Simulation summary

an isolated B⁰–Cs⁰ atom pair (lowest electronic state found, spin-unrestricted) was studied in scalar-relativistic r2SCAN, where its expectation value of S² at a separation of 0.2 Å equals 0.00, its expectation value of S² at a separation of 0.25 Å equals 0.00, its expectation value of S² at a separation of 0.3 Å equals 0.00, its expectation value of S² at a separation of 0.35 Å equals 2.00, its expectation value of S² at a separation of 0.4 Å equals 2.01 and its expectation value of S² at a separation of 0.5 Å equals 2.30.
an isolated pair of neutral Rh and W atoms (lowest electronic state found, spin-unrestricted) was studied in scalar-relativistic r2SCAN, where its expectation value of S² at a separation of 1.5 Å equals 3.77, its expectation value of S² at a separation of 1.6 Å equals 3.78, its expectation value of S² at a separation of 1.8 Å equals 3.79 and its expectation value of S² at a separation of 2 Å equals 3.80.